compound; case; theory; remark; decadic logarithm of the uptake rate ratio r(Mo(110))/r(Si₃N₄) at 150 °C; decadic logarithm of the uptake rate ratio r(Mo(110))/r(Si₃N₄) at 250 °C; decadic logarithm of the uptake rate ratio r(Mo(110))/r(Si₃N₄) at 350 °C
clean Mo(110) vs. a-Si₃N₄, σ(NH₂) = 4.3 nm⁻², σ(NH) = 4.3 nm⁻²; "initial uptake of bis(tert-butylimido)bis(dimethylamido)molybdenum after the inhibitor pyridine (100 Pa; a full layer wherever it stays), precursor gas at 10 Pa"; transition-state theory on r²SCAN+rVV10 (no better than guessing on published processes); "this method missed its lab check on sticking probabilities; first steps on ideal surfaces, not a film's selectivity; one patch of a glass that a learned potential made; the slab has a lower form; this approach missed its lab check on selectivity; uptake on Mo(110) may be too low"; -51.1; -41.8; -35.4